r²SCAN run on (02-21) ordered Hf0.5Zr2.5N4 surface (R-3m) finished: surface formation energy = 1.85 J/m^2
HSE06 run on Pb4Zr3TiO12 (P21) finished: bandgap calculated with spin–orbit coupling (SOC) = 3.44 eV, mass density = 7.87 g cm⁻³